Calculations on β-YAl$_3$ in R$\bar{3}$m, #166 with DFT-r2SCAN yield an average on-site harmonic force constant for yttrium of 152 N/m and an average on-site harmonic force constant for aluminum of 96 N/m.
Calculations on Ba$_3$CrO$_5$ in I4/mcm, #140 with PBEsol+U (remark: has imaginary modes; without LO-TO splitting) yield a maximum zone-center phonon frequency (no LO-TO splitting) of 747 cm^-1.
Calculations on DyAsSe in Pnma, #62 (600 K) with DFT-r2SCAN yield a phonon frequency at which cumulative κ$_{lat}$ reaches 50% of the total of 76 cm^-1 and a phonon frequency at which cumulative κ$_{lat}$ reaches 90% of the total of 140 cm^-1.
With DFT-HSE06, we obtain for BaHI in P4/nmm an ε$_∞$ of 4.19, a refractive index of 2.05, a refractive index anisotropy (Δn) of 0.001, a normal-incidence reflectivity from ε$_∞$ of 0.118 and an electronic polarizability of 10.5 Å³ per formula unit.
Calculations on MnB$_2$O$_4$ in C2/c, #15 with r²SCAN+U yield a vib. free energy (50 K) of 110 meV atom⁻¹, a vib. free energy (100 K) of 109 meV atom⁻¹, a vib. free energy (200 K) of 105 meV atom⁻¹, a vib. free energy (298 K) of 96 meV atom⁻¹, a vib. free energy (600 K) of 40 meV atom⁻¹ and a vib. free energy (1000 K) of -83 meV atom⁻¹.
Calculations on holes in Ga2SbP in P-4m2 with HSE06 + spin-orbit coupling yield a maximum PF/τ at 300 K with a Seebeck coefficient of at least 100 μV/K in magnitude of 3.1 ×10¹⁰ W/(m K² s), a maximum PF/τ at 600 K with a Seebeck coefficient of at least 100 μV/K in magnitude of 19 ×10¹⁰ W/(m K² s) and a maximum PF/τ at 900 K with a Seebeck coefficient of at least 100 μV/K in magnitude of 45 ×10¹⁰ W/(m K² s).
Calculations on electrons in RhB in P63/mmc with r²SCAN + spin-orbit coupling (remark: The undoped crystal's own electrons and holes change the coefficient by 10 μV/K or more up to 10²¹ per cm³ at 300 K, up to 10²¹ at 600 K and up to 10²¹ at 900 K, and the second set's often at heavier doping and lower temperature too. Those values hang on the overlap, and on giving electrons and holes the same relaxation time. r2SCAN can close a real gap. HSE06 gives these bands no gap) yield a Seebeck coefficient at 600 K and a carrier concentration of 1e+18 cm⁻³ of 0 uV/K, a Seebeck coefficient at 600 K and a carrier concentration of 1e+19 cm⁻³ of 0 uV/K, a Seebeck coefficient at 600 K and a carrier concentration of 1e+20 cm⁻³ of 0 uV/K and a Seebeck coefficient at 600 K and a carrier concentration of 1e+21 cm⁻³ of 0 uV/K.
With r²SCAN+rVV10, we obtain for La$_3$CuGeSe$_7$ in P6$_3$, #173 (600 K) a lattice thermal conductivity κ$_L$ in the a direction of 0.91 W m⁻¹ K⁻¹, a lattice thermal conductivity along the b axis of 0.91 W m⁻¹ K⁻¹ and a c-axis lattice thermal conductivity of 1.1 W m⁻¹ K⁻¹.
Calculations on alpha-AgGaO$_2$ in R$\bar{3}$m, #166 with DFT-r2SCAN yield a frequency of the strongest Raman-active phonon of 670 cm^-1, a percentage of the total Raman spectral area in the strongest line of 96, a Raman efficiency of the strongest peak of 200 ×10⁻⁹ per cm per sr, a Raman scattering efficiency dS/dΩ summed over all modes of 210 ×10⁻⁹ per cm per sr and a Tr(ε$_∞$)/3 of 5.57.
With r²SCAN + spin-orbit coupling, we obtain for SrAgSeF in P4/nmm, #129 a Seebeck coefficient S (undoped, DOS scattering, 900 K) of -814 uV/K.
Calculations on roquesite (CuInS$_2$) with DFT-r2SCAN yield an a-axis thermal pressure coefficient at 300 K of 1.9 MPa/K, a b-axis thermal pressure coefficient at 300 K of 1.9 MPa/K and a temperature derivative of thermal pressure in the c direction at 300 K of 2.0 MPa/K.
Calculations on Zr$_2$NiP in P2$_1$/m, #11 with DFT-r2SCAN yield a plasma frequency of 3.1 eV, an rms Fermi velocity of 0.33 ×10⁶ m/s, a N_↑(E$_F$) + N_↓(E$_F$) of 0.56 per eV per atom, a dimensionless electron–phonon coupling (EPC) strength λ of 0.36, a transport EPC parameter of 0.37 and an energy below which phonons contribute 50% of the transport coupling constant λ$_{tr}$ of 19 meV.
Calculations on ZrOs in Pm$\bar{3}$m, #221 with PBEsol + spin-orbit coupling yield a room-temperature resistivity of 4.6 μΩ-cm.
With r²SCAN + spin-orbit coupling, we obtain for holes in TeO3 in C2/m a maximum PF/τ at 300 K of 19 ×10¹⁰ W/(m K² s), a maximum PF/τ at 600 K of 30 ×10¹⁰ W/(m K² s) and a maximum PF/τ at 900 K of 32 ×10¹⁰ W/(m K² s).
With DFT-r2SCAN, we obtain for Y$_6$UO$_{12}$ in R$\bar{3}$, #148 (600 K) a lattice contribution to the thermal conductivity along a within one grain of size 100 nm of 2.1 W m⁻¹ K⁻¹, a lattice thermal conductivity κ$_L$ of an individual 100 nm crystallite along the b axis of 2.1 W m⁻¹ K⁻¹ and a grain-interior phonon thermal conductivity parallel to c at 100 nm grain size of 2.4 W m⁻¹ K⁻¹.
Calculations on electrons in In4GeS3 in I4/mmm with HSE06 + spin-orbit coupling yield a maximum PF/τ at 300 K of 0.28 ×10¹⁰ W/(m K² s), a maximum PF/τ at 600 K of 1.4 ×10¹⁰ W/(m K² s) and a maximum PF/τ at 900 K of 3.1 ×10¹⁰ W/(m K² s).